Cs2KP [F-43m]
functional: r2SCAN meta-GGA
volume: 38 Å³ per atom

tetragonal SrCuTeF [P4/nmm, #129]
functional: r2SCANh
volume: 21 Å³ per atom

Na2Br3Cl [R-3m]
functional: r2SCAN meta-GGA
volume: 29 Å³ per atom

tetragonal intermetallic Pa₂Ru₂Sn [I4/mmm, #139]
functional: r2SCAN meta-GGA
volume: 22 Å³ per atom

LaGdIr6B4 [P6/mmm]
functional: r2SCAN meta-GGA
volume: 14 Å³ per atom

tetragonal Os₃Ge₄As₃ [I4mm, #107]
functional: r2SCAN meta-GGA
volume: 16 Å³ per atom

Rh2As [Pnma]
functional: DFT (PBE)
volume: 15 Å³ per atom

rhombohedral CdClF [R3̄m, #166]
functional: r2SCAN meta-GGA
volume: 19 Å³ per atom

Zr6FeZn2 [P-62m]
functional: DFT (PBEsol)
volume: 19 Å³ per atom

orthorhombic copper platinum oxide CuPt₃O₆ [Cmmm, #65]
functional: DFT (PBE)
volume: 12 Å³ per atom

hexagonal calcium indium arsenide CaIn₂As₂ [P6₃/mmc, #194]
functional: DFT (PBE)
volume: 28 Å³ per atom

hexagonal intermetallic LaRh₂Ga₃ [P6/mmm, #191]
functional: r2SCAN meta-GGA
volume: 18 Å³ per atom